First-principles data

With r²SCAN, we obtain for orthorhombic CsLuCdTe3 in Cmcm an energy of formation of -1.25 eV per atom.
With r²SCAN, we obtain for trigonal Li2Sn(OH)6 in P-31m a volume of 8.2 Å³ per atom.
Calculations on orthorhombic Mn2FeCoP2 in Pmc21 with r²SCAN yield a bulk modulus of 154 GPa.
With r²SCAN+rVV10, we obtain for trigonal In2VTe4 in P-3m1 (remark: the magnetic order is undecided) a net moment of 0.00 μB per atom.
Calculations on tetragonal AlSbO4 in I-4 with AFQMC on cohesion (with the RPA's size correction) yield a cohesive energy by AFQMC of 4.95 eV per atom and a share of the cohesive energy that comes from correlation of 40.5 %.
Calculations on MoSi2-type OsAl2 with r²SCAN yield a volume of 13.8 Å³ per atom.
With r²SCAN, we obtain for Sr3MgTa2O9 in P-3m1 a shear modulus of 95 GPa and a Young's modulus of 236 GPa.
Calculations on monoclinic MnC4N4H20Te2 in C2/c with the RPA on the spins' coupling (on r²SCAN+U's orbitals) (remark: too small to rank the orders) yield a lead of parallel spins by the RPA of -1 meV per magnetic atom.
With a photovoltaic cell's simulation (drift-diffusion, with HSE06's gap and AMSET on r²SCAN's bands), we obtain for Cs2In2As2O in C2/m a cell efficiency under the lamp of 25.07 %, a fill factor under the lamp of 76 %, a short-circuit current per watt under the lamp of 426 mA/W and an open-circuit voltage under the lamp of 0.77 V.
Calculations on tetragonal SrCuF4 in I4/mcm with r²SCAN+U yield a bulk modulus of 75 GPa.
Calculations on monoclinic Zn3Ta2O8 in C2/c with derived from the RPA on the volume (on r²SCAN's orbitals) yield a density by the RPA of 7.125 g/cm³.
Calculations on monoclinic Na3FeO3 in P21/c with r²SCAN+U yield a density of 3.04 g/cm³ and an energy above competing phases of -9 meV/atom.
With the tool for HSE06 with many-body dispersion, we obtain for orthorhombic SiTe2 in Ibam (scheme: MBD, parts: chains) a binding energy of chains in HSE06 without a dispersion term of -8 meV/Å.
With r²SCAN, we obtain for the (120) face of orthorhombic Cu2V2O7 in Fdd2 (remark: may be polar) a surface energy of 0.59 J/m².
Calculations on tetragonal Li6OsN4 in P42/nmc with PBEsol yield an energy of formation of -0.46 eV per atom.
With r²SCAN+DMFT at 600 K with a fixed double counting, we obtain for orthorhombic TiNiGe in Pnma a magnetic ions' share of the states at the poorer edge of the gap by DMFT, taken as 0 if there is no gap or a wide band sets it of 0.00 %.
Calculations on trigonal Mn2TiO6 in P-31m with r²SCAN+U yield a net moment of 0.00 μB per atom.
With HSE06, we obtain for CaAg2Te2 in P-3m1 a calculated least direct gap of 1.79 eV and a calculated band gap with spin-orbit coupling of 1.52 eV.
Calculations on the (116) face of tetragonal Sr2Cu6P5 in I4/mmm with PBEsol yield a work function of 3.86 eV.
With r²SCAN, we obtain for triclinic Cu2InAlSe3S in P1 a volume of 22.2 Å³ per atom.
Calculations on monoclinic Sc6As5Te in C2/m with r²SCAN yield a shear modulus of 60 GPa and a Young's modulus of 147 GPa.
With r²SCAN+rVV10, we obtain for wurtzite-derived BeSiN2 a density of 3.25 g/cm³, an energy above competing phases of -150 meV/atom and a cohesive energy of 6.03 eV/atom. In the lab, BeSiN2 (Pna21) shows a density of 3.24 g/cm³ (298 K, X-ray).
Calculations on rock-salt BaTe in Fm-3m with AFQMC on cohesion (against r²SCAN) yield a correction by AFQMC to the cohesive energy of -0.04 eV per atom.
Calculations on monoclinic Sr(SCN)2 in C2/c with r²SCAN yield an energy of formation of -0.56 eV per atom.